Simulation summary

PBE+U run on rhombohedral CoMg3Cs4F12 (R-3m, rhombohedral) finished: maximum spin magnetic moment on a single atom = 2.770 μB
PET-OMat-S (machine-learned potential) run on monoclinic ordered Pt2Ge0.5Si0.5 (C2/m, monoclinic) finished: V/N = 16 A^3/atom